{"formula": "polar orthorhombic (Pca21) Hf0.5Zr0.5O2 with Pr on 6.25% of the cation sites and compensating vacancies on 1.56% of the O sites", "case": "stress-free, one quasi-random Hf15Zr15Pr2O63 cell", "xc": "r²SCAN+rVV10", "effective CN of Pr": 6.5, "mean bond distance of Pr to its bonded neighbours [angstrom]": 2.363, "effective CN of Hf": 6.7, "mean bond distance of Hf to its bonded neighbours [angstrom]": 2.132, "effective CN of Zr": 6.5, "mean bond distance of Zr to its bonded neighbours [angstrom]": 2.141}